Computed values

## product complex of the gas-phase abstraction Rh(EtCp)(chd) + F → Rh(cyclo[CH2CHCHCHCHCH])(EtCp) + HF, doublet; chd: 1,3-cyclohexadiene
ωB97X-D3(BJ) results
d(C–H) for the bond broken by the reaction: 2.30 Å
C-H Mayer bond order (bond broken by the reaction): 0.04
distance between the F and H atoms that become bonded in the reaction: 0.95 Å
F-H Mayer bond order (bond formed by the reaction): 0.88